Calculated properties

| Formula | Case | Method | Remark | Result |
|---|---|---|---|---|
| gas-phase dissociative electron attachment e⁻ + Co(acac)(C2H4) → Co(C2H4) + acac⁻ | acac: acetylacetonato | B2GP-PLYP-D3(BJ)//ωB97X-D3(BJ) | not checked against measurements; spin-contaminated; a ground state's spin is unsure | thermochemical threshold Eth(0 K) 2.11 eV |
| reaction Ru(CH2CHCHCH2)(PhEt)* + O* → Ru(cyclo[C(CHCH3)CHCHCHCHCH])(CH2CHCHCH2)* + OH* on Ru(0001) precovered with 7.5 O per nm² | 1.59 nm² cell, PhEt: ethylbenzene | RPBE//rev-vdW-DF2 | an adsorbate's ring lies on the surface, and has nearly left its metal; an adsorbed state may be short-lived; the barrier may be far too high, as the path may not begin at the reactant's lowest pose; the barrier may be too low, as DFT didn't follow the whole path | ΔE‡ from the separately adsorbed reactants 1.56 eV |
| monoclinic ZrO2 | Nb-Ge pair (NbZr–GeZr), charge 0, spin 1/2, about C1 symmetry, nucleus: O with 1 Ge at 1.84 Å and 2 Zr at 2.07 to 2.17 Å, 1.84 Å from the atom with the most spin | hybrid DFT (HSE06) | this charge is never the stable one | isotropic ¹⁷O hyperfine constant A_iso -52.2 MHz; anisotropic ¹⁷O hyperfine coupling constant b (A∥ = a + 2b) -13.7 MHz; ¹⁷O NQCC -3.94 MHz; EFG asymmetry (Vxx − Vyy)/Vzz 0.36; Voronoi spin population of the atom 0.080 electrons; site-projected net spin of s character (PAW sphere) 0.006 electrons |
| the reaction Mo(C6H6)2* + O* → Mo(C6H6)* + cyclo[CH(O)CHCHCHCHCH]* on Mo(110) | - | harmonic transition-state theory on optB88-vdW//rev-vdW-DF2 | the same calculation in rev-vdW-DF2 missed its lab check on barriers; an adsorbate's ring lies on the surface, and has nearly left its metal; the path may rise further; only an estimate, as no saddle converged | log10 of the reverse reaction rate per site in s⁻¹ at unit coverages and 300 °C -9.6 |
| Si-Si oxidation in the Si(SiH3)2(OH)-SiH3 silicon cluster model by H2O2(aq) | 1 further explicit water, etchant at 1 mol/L, an alternative to the lowest path found, one-step oxidation | DLPNO-CCSD(T)/CBS//B3LYP-D4 plus ωB97M-V/SMD solvation | this method missed its lab check | effective activation Gibbs energy at 25 °C (maximum rise above the lowest preceding minimum, reactants included) 142.9 kJ mol⁻¹ |
| α-Al2O3(0001) slab with a fluorinated surface holding 10.2 F per nm² | top Al atom (originally bonded to 3 F and 3 O) carrying 1 TMEDA (TMEDA = tetramethylethylenediamine), for a reconstructed variant of the surface, lateral cell area 1.37 nm² | r²SCAN+rVV10 | the surface has many rebuilt forms, and lower ones may exist | displacement of the Al atom away from the surface 0.11 Å |
| interstitial carbon near the interfaces of SiO2 with the two polar faces of 4H-SiC (model 3) | 4.8 Å into a-SiO2 from interface 1 (Si-face 4H-SiC(0001)/SiO2), coordinated by 1 O and 1 Si in charge state +2, by 1 O and 2 Si in charge state -2 | hybrid DFT (HSE06) | one site in one model; a metastable level; includes a wider rearrangement of the stack; the defect moves or rebonds away from this site; its depth differs with its charge; this method missed its lab check; includes rebonding | vertical transition level for charge +2 to +1 above the VBM of 4H-SiC 2.65 eV; lattice relaxation energy following the vertical +2 → +1 transition 1.80 eV; configuration coordinate displacement ΔQ for the +2/+1 transition 17.5 amu^½ Å |
| β-SiC | N-C pair (NC–CSi), 3C polytype, charge +1, C3v symmetry, local vibrational mode: the only one, 2-fold degenerate | DFT (r2SCAN) | may lie within the host's longitudinal optical band | proportion of the vibrational mode's kinetic energy localised on the carbon of the defect 0.49; fraction of the mode's kinetic energy on one C atom 1.53 Å from the defect C atom 0.11; kinetic-energy fraction of the mode carried by the higher-contributing of 2 C atoms 1.54 Å from the defect's C 0.10; fraction of the mode's kinetic energy on a C atom 1.54 Å from the defect C (smaller fraction of 2 such atoms) 0.10 |